DFT results

At the r2SCAN level, interstitial molecular O2 in amorphous In-Ga-Zn-O with In:Ga:Zn of 1:2:1 (charge -1, as a superoxide ion, with O bonded to Ga at 2.02 Å, and O bonded to no metal) (remark: a learned potential made the glass) shows a bond distance R_O–O of 1.324 Å, a highest harmonic frequency from a partial Hessian of the defect atoms only of 1169 1/cm and a mean QTAIM charge of those O atoms of -0.38 e.
At the r2SCAN level, O interstitial in 2:1:1 (In:Ga:Zn) amorphous In-Ga-Zn oxide (charge 0, as a peroxide ion, with O bonded to Zn at 2.06 Å, In at 2.18 Å, In at 2.40 Å, and O bonded to In at 2.16 Å, In at 2.19 Å, Zn at 2.28 Å) (remark: a learned potential made the glass) shows a bond distance R_O–O of 1.473 Å, a highest harmonic frequency from a partial Hessian of the defect atoms only of 915 1/cm and a mean QTAIM charge of those O atoms of -0.70 e.
According to r2SCAN, a defect of charge +2 consisting of holes self-trapped as a peroxide in an amorphous oxide of indium, gallium and zinc in the atomic ratio 1:1:4 (charge +2, as a peroxide ion, with O bonded to Ga at 1.91 Å, Zn at 2.04 Å, and O bonded to Zn at 2.13 Å, Zn at 2.21 Å, In at 2.25 Å) (remark: a learned potential made the glass; the holes would rather be in the valence band) has a bond distance R_O–O of 1.498 Å, a highest harmonic frequency from a partial Hessian of the defect atoms only of 835 1/cm and a mean QTAIM charge of those O atoms of -0.71 e.
At the r2SCAN level, a molecule of O2 occupying an interstice in an amorphous oxide of In and Zn in the atomic ratio 1:2 (charge 0, as a triplet O2 molecule, with O bonded to no metal, and O bonded to Zn at 2.34 Å, Zn at 2.44 Å) (remark: a learned potential made the glass) shows a bond distance R_O–O of 1.223 Å, a highest harmonic frequency from a partial Hessian of the defect atoms only of 1438 1/cm and a mean QTAIM charge of those O atoms of -0.12 e.
According to r2SCAN, interstitial molecular O2 in amorphous In-Ga-Zn-O with In:Ga:Zn of 4:1:1 (charge 0, as a triplet O2 molecule, with O bonded to In at 2.49 Å, and O bonded to no metal) (remark: a learned potential made the glass) has a bond distance R_O–O of 1.222 Å, a highest harmonic frequency from a partial Hessian of the defect atoms only of 1443 1/cm and a mean QTAIM charge of those O atoms of -0.12 e.
At the r2SCAN level, a molecule of O2 occupying an interstice in an amorphous oxide of Ga and Zn in the atomic ratio 5:1 (charge -2, as a peroxide ion, with O bonded to Ga at 1.96 Å, Ga at 2.34 Å, and O bonded to Ga at 1.97 Å, Ga at 2.02 Å) (remark: a learned potential made the glass) shows a bond distance R_O–O of 1.470 Å, a highest harmonic frequency from a partial Hessian of the defect atoms only of 889 1/cm and a mean QTAIM charge of those O atoms of -0.71 e.
At the r2SCAN level, a defect of charge +2 consisting of holes self-trapped as a peroxide in an amorphous oxide of indium, gallium and zinc in the atomic ratio 3:2:1 (charge +2, as a peroxide ion, with O bonded to Zn at 2.10 Å, In at 2.18 Å, and O bonded to Zn at 2.06 Å, In at 2.17 Å, In at 2.29 Å) (remark: a learned potential made the glass; the holes would rather be in the valence band) shows a bond distance R_O–O of 1.481 Å, a highest harmonic frequency from a partial Hessian of the defect atoms only of 852 1/cm and a mean QTAIM charge of those O atoms of -0.70 e.
According to r2SCAN, self-trapped holes (a peroxide at charge +2) in amorphous In-Ga oxide (In:Ga = 3:1) (charge +2, as a peroxide ion, with O bonded to In at 2.16 Å, In at 2.22 Å, In at 2.51 Å, and O bonded to Ga at 1.97 Å, In at 2.11 Å) (remark: a learned potential made the glass) has a bond distance R_O–O of 1.455 Å, a highest harmonic frequency from a partial Hessian of the defect atoms only of 912 1/cm and a mean QTAIM charge of those O atoms of -0.70 e.
According to r2SCAN, interstitial O in amorphous InGaZnO4 of low density (5.24 g/cm³) (charge 0, as a peroxide ion, with O bonded to Ga at 1.87 Å, Zn at 2.11 Å, and O bonded to Ga at 1.91 Å, In at 2.54 Å) (remark: a learned potential made the glass) has a bond distance R_O–O of 1.475 Å, a highest harmonic frequency from a partial Hessian of the defect atoms only of 904 1/cm and a mean QTAIM charge of those O atoms of -0.70 e.
According to r2SCAN, an interstitial O2 molecule in amorphous In-Ga oxide (In:Ga = 2:1) (charge -2, as a peroxide ion, with O bonded to Ga at 2.19 Å, In at 2.23 Å, In at 2.27 Å, and O bonded to In at 2.18 Å, In at 2.20 Å) (remark: a learned potential made the glass) has a bond distance R_O–O of 1.459 Å, a highest harmonic frequency from a partial Hessian of the defect atoms only of 913 1/cm and a mean QTAIM charge of those O atoms of -0.71 e.
At the r2SCAN level, O interstitial in 1:4:1 (In:Ga:Zn) amorphous In-Ga-Zn oxide (charge 0, as a peroxide ion, with O bonded to In at 2.17 Å, In at 2.23 Å, and O bonded to Ga at 1.93 Å, Ga at 2.02 Å) (remark: a learned potential made the glass) shows a bond distance R_O–O of 1.470 Å, a highest harmonic frequency from a partial Hessian of the defect atoms only of 903 1/cm and a mean QTAIM charge of those O atoms of -0.71 e.
According to r2SCAN, O interstitial in an amorphous In-Ga mixed oxide (In:Ga = 1:1 by moles of metal) (charge 0, as a peroxide ion, with O bonded to In at 2.17 Å, In at 2.19 Å, and O bonded to Ga at 1.96 Å, Ga at 2.20 Å, In at 2.29 Å) (remark: a learned potential made the glass) has a bond distance R_O–O of 1.471 Å, a highest harmonic frequency from a partial Hessian of the defect atoms only of 905 1/cm and a mean QTAIM charge of those O atoms of -0.73 e.
At the r2SCAN level, an interstitial O2 molecule in amorphous In-Ga oxide (In:Ga = 1:5) (charge 0, as a triplet O2 molecule, with O bonded to no metal, and O bonded to no metal) (remark: a learned potential made the glass) shows a bond distance R_O–O of 1.212 Å, a highest harmonic frequency from a partial Hessian of the defect atoms only of 1540 1/cm and a mean QTAIM charge of those O atoms of -0.07 e.
According to r2SCAN, O interstitial in an amorphous In-Ga mixed oxide (In:Ga = 1:2 by moles of metal) (charge 0, as a peroxide ion, with O bonded to Ga at 2.00 Å, In at 2.27 Å, and O bonded to Ga at 1.91 Å, Ga at 2.02 Å) (remark: a learned potential made the glass) has a bond distance R_O–O of 1.458 Å, a highest harmonic frequency from a partial Hessian of the defect atoms only of 939 1/cm and a mean QTAIM charge of those O atoms of -0.72 e.
At the r2SCAN level, self-trapped holes (a peroxide at charge +2) in amorphous In-Zn oxide (In:Zn = 1:1) (charge +2, as a peroxide ion, with O bonded to Zn at 1.99 Å, Zn at 1.99 Å, Zn at 2.46 Å, and O bonded to Zn at 1.96 Å, In at 2.33 Å) (remark: a learned potential made the glass; the holes would rather be in the valence band) shows a bond distance R_O–O of 1.496 Å, a highest harmonic frequency from a partial Hessian of the defect atoms only of 838 1/cm and a mean QTAIM charge of those O atoms of -0.71 e.
At the r2SCAN level, holes self-trapped as a peroxide in the +2 charge state in amorphous gallium zinc oxide (Ga:Zn atomic ratio 1:1) (charge +2, as a peroxide ion, with O bonded to Zn at 2.00 Å, Zn at 2.07 Å, and O bonded to Zn at 1.94 Å, Zn at 1.95 Å) (remark: a learned potential made the glass; the holes would rather be in the valence band) shows a bond distance R_O–O of 1.503 Å, a highest harmonic frequency from a partial Hessian of the defect atoms only of 836 1/cm and a mean QTAIM charge of those O atoms of -0.70 e.
According to r2SCAN, interstitial molecular O2 in amorphous In-Ga-Zn-O with In:Ga:Zn of 10:1:1 (charge -2, as a peroxide ion, with O bonded to In at 2.20 Å, In at 2.23 Å, In at 2.63 Å, and O bonded to Zn at 1.99 Å, In at 2.33 Å) (remark: a learned potential made the glass) has a bond distance R_O–O of 1.464 Å, a highest harmonic frequency from a partial Hessian of the defect atoms only of 883 1/cm and a mean QTAIM charge of those O atoms of -0.70 e.
At the r2SCAN level, O interstitial in an amorphous Ga-Zn mixed oxide (Ga:Zn = 1:5 by moles of metal) (charge 0, as a peroxide ion, with O bonded to Ga at 1.93 Å, Zn at 2.03 Å, Zn at 2.18 Å, and O bonded to Zn at 2.07 Å, Ga at 2.25 Å) (remark: a learned potential made the glass) shows a bond distance R_O–O of 1.488 Å, a highest harmonic frequency from a partial Hessian of the defect atoms only of 854 1/cm and a mean QTAIM charge of those O atoms of -0.72 e.
According to r2SCAN, interstitial O in amorphous In2O3 (charge 0, as a peroxide ion, with O bonded to In at 2.20 Å, In at 2.49 Å, In at 2.58 Å, In at 2.65 Å, and O bonded to In at 2.21 Å, In at 2.27 Å, In at 2.31 Å) (remark: a learned potential made the glass) has a bond distance R_O–O of 1.483 Å, a highest harmonic frequency from a partial Hessian of the defect atoms only of 879 1/cm and a mean QTAIM charge of those O atoms of -0.72 e.
At the r2SCAN level, a molecule of O2 occupying an interstice in an amorphous oxide of In and Zn in the atomic ratio 2:1 (charge 0, as a triplet O2 molecule, with O bonded to Zn at 2.33 Å, and O bonded to Zn at 2.35 Å) (remark: a learned potential made the glass) shows a bond distance R_O–O of 1.222 Å, a highest harmonic frequency from a partial Hessian of the defect atoms only of 1438 1/cm and a mean QTAIM charge of those O atoms of -0.11 e.
At the r2SCAN level, interstitial molecular O2 in amorphous In-Ga-Zn-O with In:Ga:Zn of 1:1:2 (charge -1, as a superoxide ion, with O bonded to In at 2.16 Å, and O bonded to Ga at 2.28 Å, Zn at 2.43 Å) (remark: a learned potential made the glass) shows a bond distance R_O–O of 1.331 Å, a highest harmonic frequency from a partial Hessian of the defect atoms only of 1138 1/cm and a mean QTAIM charge of those O atoms of -0.42 e.
At the r2SCAN level, an interstitial O2 molecule in amorphous In-Ga-Zn oxide (In:Ga:Zn = 5:1:6) (charge -1, as a superoxide ion, with O bonded to Zn at 2.09 Å, In at 2.27 Å, and O bonded to Zn at 2.05 Å, Zn at 2.10 Å) (remark: a learned potential made the glass) shows a bond distance R_O–O of 1.364 Å, a highest harmonic frequency from a partial Hessian of the defect atoms only of 983 1/cm and a mean QTAIM charge of those O atoms of -0.48 e.
At the r2SCAN level, an interstitial O2 molecule in amorphous In-Ga-Zn oxide (In:Ga:Zn = 5:1:3) (charge -1, as a superoxide ion, with O bonded to Zn at 2.09 Å, and O bonded to Zn at 2.27 Å, In at 2.37 Å) (remark: a learned potential made the glass) shows a bond distance R_O–O of 1.327 Å, a highest harmonic frequency from a partial Hessian of the defect atoms only of 1160 1/cm and a mean QTAIM charge of those O atoms of -0.41 e.
According to r2SCAN, O interstitial in 3:1:1 (In:Ga:Zn) amorphous In-Ga-Zn oxide (charge 0, as a peroxide ion, with O bonded to Ga at 1.89 Å, In at 2.23 Å, and O bonded to Zn at 2.03 Å, In at 2.24 Å) (remark: a learned potential made the glass) has a bond distance R_O–O of 1.470 Å, a highest harmonic frequency from a partial Hessian of the defect atoms only of 906 1/cm and a mean QTAIM charge of those O atoms of -0.71 e.